Calculated properties

According to transition-state theory on HSE06-D3(BJ)//r²SCAN+rVV10, the reaction Ru(C5H5)* + H2 → RuH* + CpH on hydroxylated monoclinic ZrO2(-111), with 4.5 bridging OH per nm², carrying the product of O-H* + RuCp2 → O-Ru(C5H5)* + CpH (cell footprint 1.33 nm², gas pressure set to 10 Pa) (remark: not checked against measurements; a lower path may exist; the precursor's own reaction is doubtful; with estimated vibrations) has a log k (base 10, k in s⁻¹) for the surface reaction from the adsorbed state at 250 °C of -9.5. According to transition-state theory on optB88-vdW//r²SCAN+rVV10, the reaction [C2F3O2]* + MoCl5 → Cl* + [C2F3O2]MoCl4* at a full inhibitor layer of CF3COOH (bound by CF3COOH → C2O2F3* + ½ H2; 5.6 per nm²), less one molecule per cell, on bare TiN(100) slab (cell footprint 1.78 nm², gas pressure set to 10 Pa) (remark: not checked against measurements; from a constrained structure, not a true saddle; with estimated vibrations) has a log k (base 10, k in s⁻¹) for the surface reaction from the adsorbed state at 400 °C of -4.9. At the transition-state theory on ωB97M-V//r²SCAN+rVV10 level, the reaction [C5H9O2]* + MoO2Cl2 → Cl* + [C5H9O2]MoO2Cl at a full inhibitor layer of pivalic acid (bound by tBuCOOH + OH* → C5H9O2* + H2O; 2.8 per nm²), less one molecule per cell, on amorphous SiO2 with 4.1 OH/nm² (cell footprint 1.45 nm², gas pressure set to 10 Pa) (remark: not checked against measurements; one patch of a glass that a learned potential made; the slab has a lower form; with estimated vibrations) shows a log k (base 10, k in s⁻¹) for the surface reaction from the adsorbed state at 400 °C of 0.1. According to transition-state theory on rev-vdW-DF2//r²SCAN+rVV10, the reaction [C2H3O2]* + MoOF4 → F* + [C2H3O2]MoOF3 at a full inhibitor layer of acetic acid (bound by AcOH + NH2* → C2H3O2* + NH3; 4.3 per nm²), less one molecule per cell, on amorphous Si3N4 with 4.3 NH2 and 4.3 NH per nm² (1.16 nm² cell, gas at 10 Pa) (remark: not checked against measurements; from a constrained structure, not a true saddle; its edge-sharing tetrahedra may be unusually reactive; one patch of a glass that a learned potential made; the slab has a lower form; with estimated vibrations) has a log k (base 10, k in s⁻¹) for the surface reaction from the adsorbed state at 400 °C of -0.2. At the transition-state theory on HSE06-D3(BJ)//r²SCAN+rVV10 level, the reaction O-[C4H12NSi]* + MoO2Cl2 → O-MoO2Cl* + [C4H12NSi]Cl at a full inhibitor layer of bis(dimethylamino)dimethylsilane (bound by SiMe2(NMe2)2 + H* → SiC4H12N* + C2H7N; 3.1 per nm²), less one molecule per cell, on amorphous Ta2O5 with 4.7 OH/nm² (cell footprint 1.27 nm², gas pressure set to 10 Pa) (remark: not checked against measurements; one patch of a glass that a learned potential made; the slab has a lower form; with estimated vibrations) shows a log k (base 10, k in s⁻¹) for the surface reaction from the adsorbed state at 400 °C of 0.9. At the transition-state theory on HSE06-D3(BJ)//r²SCAN+rVV10 level, the reaction O-H* + MoO2Cl2 → O-MoO2Cl* + HCl at a full inhibitor layer of butylphosphonic acid (bound by BuPO3H2 + OH* → PC4H10O3* + H2O; 5.4 per nm²), less one molecule per cell, on amorphous Al2O3 with 7.2 OH/nm² (cell footprint 1.11 nm², gas pressure set to 10 Pa) (remark: not checked against measurements; a higher saddle may lie on the way; one patch of a glass that a learned potential made; the reference layer relaxed to a lower form; the slab has a lower form; with estimated vibrations) shows a log k (base 10, k in s⁻¹) for the surface reaction from the adsorbed state at 400 °C of 6.5. According to transition-state theory on rev-vdW-DF2//r²SCAN+rVV10, the reaction HfCl4 → HfCl3* + Cl* at a full inhibitor layer of (dimethylamino)trimethylsilane (bound by SiMe3(NMe2) → SiC5H14N* + ½ H2; 2.0 per nm²) on clean (110) surface of tungsten (cell footprint 1.48 nm², gas pressure set to 10 Pa) (remark: not checked against measurements; from a constrained structure, not a true saddle; the inhibitors move aside, over an unknown barrier; the rate leaves out the wait in a deeper state, so may be far too fast; the top may be a constrained point on the way into the layer; with estimated vibrations) has a log k (base 10, k in s⁻¹) for the surface reaction from the adsorbed state at 250 °C of 7.4. According to transition-state theory on rev-vdW-DF2//r²SCAN+rVV10, the reaction [C5H7O2]* + Ru(tmm)(CO)3 → [C5H7O2]Ru(tmm)(CO)2* + CO (Ru(tmm)(CO)3 = tricarbonyl(trimethylenemethane)ruthenium) at a full inhibitor layer of acetylacetone (enol) (bound by Hacac → C5H7O2* + ½ H2; 2.5 per nm²) on clean (0001) surface of ruthenium (cell footprint 1.57 nm², gas pressure set to 10 Pa) (remark: not checked against measurements; with estimated vibrations) has a log k (base 10, k in s⁻¹) for the surface reaction from the adsorbed state at 250 °C of -2.6. At the transition-state theory on optB88-vdW//r²SCAN+rVV10 level, the reaction iPrOH → OiPr* + H* (by O-H scission; iPrOH = isopropanol) on amorphous HfO2 with 6.7 OH/nm² (cell footprint 1.19 nm², gas pressure set to 10 Pa) (remark: r2SCAN+rVV10 missed its lab check on sticking probabilities; one patch of a glass that a learned potential made; with estimated vibrations) shows a log k (base 10, k in s⁻¹) for the surface reaction from the adsorbed state at 250 °C of 8.4. At the transition-state theory on optB88-vdW//r²SCAN+rVV10 level, the reaction [C4H9O3P]H* + Ru(EtCp)2 → [C4H9O3P]Ru(EtCp)* + EtCpH (Ru(EtCp)2 = bis(ethylcyclopentadienyl)ruthenium) at a full inhibitor layer of butylphosphonic acid (bound by BuPO3H2 + H* → PC4H10O3* + H2; 5.1 per nm²) on Si(100)-(2×1) with H-Si-Si-H surface dimers (one H per dimer atom) (cell footprint 1.18 nm², gas pressure set to 10 Pa) (remark: not checked against measurements; from a constrained structure, not a true saddle; with estimated vibrations) shows a log k (base 10, k in s⁻¹) for the surface reaction from the adsorbed state at 250 °C of -52.9. According to transition-state theory on optB88-vdW//r²SCAN+rVV10, the reaction MoOCl4 → MoOCl3* + Cl* at a full inhibitor layer of acetic acid (bound by AcOH → C2H3O* + O* + ½ H2; 3.9 per nm²) on clean (110) surface of molybdenum (cell footprint 1.54 nm², gas pressure set to 10 Pa) (remark: not checked against measurements; from a constrained structure, not a true saddle; with estimated vibrations) has a log k (base 10, k in s⁻¹) for the surface reaction from the adsorbed state at 400 °C of 12.9 and a log10 of the reactive sticking coefficient at 400 °C of 0.0. According to transition-state theory on HSE06-D3(BJ)//r²SCAN+rVV10, the reaction MoO2Cl2 → MoO2Cl* + Cl* at a full inhibitor layer of butanethiol (bound by BuSH + OH* → C4H9S* + H2O; 5.2 per nm²) on amorphous InGaZnO4 with 6.9 OH per nm² (1.16 nm² cell, gas at 10 Pa) (remark: not checked against measurements; an unconfirmed saddle; one patch of a glass that a learned potential made; the slab has a lower form; with estimated vibrations) has a log k (base 10, k in s⁻¹) for the surface reaction from the adsorbed state at 400 °C of 8.3.